Computed values

According to RPBE on r2SCAN geometries, Zr substituting for Ni at the (112) antiphase boundary in cubic nickel monoaluminide (Pm$\bar{3}$m, no. 221) (fault vector 1/2[11$\bar{1}$]) (remark: not checked against measurements; the reference site may not be converged; may be too low, as whole planes slid) has a segregation energy at the site closest to the fault plane (negative = bound) of -1.404 eV.